DFT results

r2SCAN predicts that AgCsSeF6 in P312, No. 149 (using the CsKSeF6 cell parameters) (remark: without LO-TO splitting) has a highest zone-center phonon of 505 cm⁻¹.
HSE06 predicts that Pt4AlTa in F-43m, No. 216 (remark: without LO-TO splitting) has a highest zone-center phonon of 309 cm⁻¹.
PBEsol predicts that Bi2SiO5 (bismuth metasilicate) in Cmc21, No. 36 ((100) in-plane biaxial strain of -1.5%) (remark: without LO-TO splitting) has a highest zone-center phonon of 1013 cm⁻¹.
r2SCAN gives Zn2CdCaS4 in Amm2, No. 38 (remark: without LO-TO splitting) a highest zone-center phonon of 322 cm⁻¹.
HSE06+D3(BJ) predicts that 1T-titanium disulfide in P-3m1, No. 164 (uniaxial [11-20] strain of +2%) (remark: without LO-TO splitting) has a highest zone-center phonon of 407 cm⁻¹.
r²SCAN+D3(BJ) predicts that BiTaO4 in Cm (remark: without LO-TO splitting) has a highest zone-center phonon of 760 cm⁻¹.
HISS gives Ba2GeO4 in I4/mmm (-1% uniaxial strain along [001]) (remark: without LO-TO splitting) a highest zone-center phonon of 586 cm⁻¹.
vdW-DF-cx gives IrZrGe in P-6m2, No. 187 (remark: without LO-TO splitting) a highest zone-center phonon of 242 cm⁻¹.
PET-MAD-S 1.6 (machine-learned potential) gives NbTl2KSe4 in I-42m, No. 121 (remark: without LO-TO splitting) a highest zone-center phonon of 307 cm⁻¹.
r2SCAN predicts that Fe2PbS4 in I4/m, No. 87 (remark: without LO-TO splitting) has a highest zone-center phonon of 392 cm⁻¹.
r2SCAN gives Ag4BaSb2 in R-3m, No. 166 (remark: without LO-TO splitting) a highest zone-center phonon of 135 cm⁻¹.
PET-OMat-S (machine-learned potential) predicts that WC-type molybdenum mononitride ([11-20]–[0001] shear strain: +3.6%) (remark: without LO-TO splitting) has a highest zone-center phonon of 464 cm⁻¹.
PBEsol gives Sn2Ge2S3Se in Cm, No. 8 (remark: without LO-TO splitting) a highest zone-center phonon of 228 cm⁻¹.
PET-OMat-S (machine-learned potential) gives Pb2FeMnLa in I-4m2, No. 119 (remark: not the ground state; without LO-TO splitting) a highest zone-center phonon of 177 cm⁻¹.
HISS gives ZnCdGe in Cmcm, No. 63 (remark: doubtful: the cell's symmetry or starting geometry may have kept it from a lower structure; without LO-TO splitting) a highest zone-center phonon of 234 cm⁻¹.
PET-OMat-S (machine-learned potential) gives AgNi5 in P4/mmm, No. 123 (using the Pd5Ag cell parameters) (remark: doubtful: a control may not isolate what it is meant to, or may not be quite as described; without LO-TO splitting) a highest zone-center phonon of 193 cm⁻¹.
PBEsol gives MoV5Si2 in P-4m2, No. 115 (remark: without LO-TO splitting) a highest zone-center phonon of 365 cm⁻¹.
PET-MAD-S 1.6 (machine-learned potential) gives CdZnSeTe in P3m1 (-4.5% biaxial strain in the (0001) plane) (remark: without LO-TO splitting) a highest zone-center phonon of 232 cm⁻¹.
BLYP gives KBrF2 in P63/mmc, No. 194 (using the RbBrF2 cell parameters) (remark: doubtful: it relaxed to a cell whose proportions differ from the given one's by over 8%; without LO-TO splitting) a highest zone-center phonon of 458 cm⁻¹.
HSE12s+SOC gives Cu2SrTe2 in I4/mmm, No. 139 (uniaxial [100] strain of +2.4%) (remark: without LO-TO splitting) a highest zone-center phonon of 135 cm⁻¹.
PBEsol predicts that Al2In3Sb3As2 in R3m, No. 160 (remark: without LO-TO splitting) has a highest zone-center phonon of 341 cm⁻¹.
vdW-DF3-opt2 predicts that ScCsS2 in P63/mmc, No. 194 (uniaxial [1-100] strain of -4.5%) (remark: without LO-TO splitting) has a highest zone-center phonon of 371 cm⁻¹.
PET-OMAD-S (machine-learned potential) predicts that Zn2AuMgSe4 in I-42m, No. 121 ((001) in-plane biaxial strain of +1.2%) (remark: without LO-TO splitting) has a highest zone-center phonon of 290 cm⁻¹.
HSE06 gives Au2Sc3Mg3 in P-62m, No. 189 (remark: without LO-TO splitting) a highest zone-center phonon of 269 cm⁻¹.